wurtzite GaN with Be on 4.17% of the cation sites and Hf on 4.17% of the cation sites (stress-free, one quasi-random Ga44Be2Hf2N48 cell) was studied in r2SCAN+rVV10 (remark: not checked against measurements), where its thickness-extensional coupling factor squared, k_t² equals 1.9 %.
wurtzite GaN with Zn on 8.33% of the cation sites and Zr on 8.33% of the cation sites ((0001) film at +2% biaxial strain, one quasi-random Ga40Zn4Zr4N48 cell) was studied in GGA-PBEsol (remark: not checked against measurements), where its thickness-extensional coupling factor squared, k_t² equals 5.7 %.
Within GGA-PBEsol, wurtzite Zn0.67Mg0.33O with In on 4.17% of the cation sites and compensating vacancies on 2.08% of the cation sites (stress-free, one quasi-random Zn29Mg16In2O48 cell) (remark: not checked against measurements; functionals disagree widely) is found to have a thickness-extensional coupling factor squared, k_t² of 18.9 %.
Within r²SCAN, wz-GaN with a cation-site Nd concentration of 33.3% (σ = 0, single SQS configuration, Ga32Nd16N48) (remark: not checked against measurements) is found to have a thickness-extensional coupling factor squared, k_t² of 4.0 %.